DFT results

| Formula | Symmetry | Method | Remark | Result |
|---|---|---|---|---|
| ordered Hg0.25Cd0.75Se(230) slab | Pmn21 | r2SCAN+rVV10 | - | surface energy 0.38 J/m2 |
| NaSbI4(111) slab | C2/m | r2SCAN+rVV10 | - | surface energy 0.20 J/m2 |
| open-framework Si (Si24) | Cmcm | DFT-r2SCAN | - | formation energy 0.11 eV/atom |
| Bi2MgMnO6 | R3 | r2SCAN (on a learned potential's structures, which DFT didn't relax again where its forces were small, with any size correction from that potential's own relaxations) | here with no correction for the supercell's size | migration barrier for O by vacancies in all three directions 0.72 eV |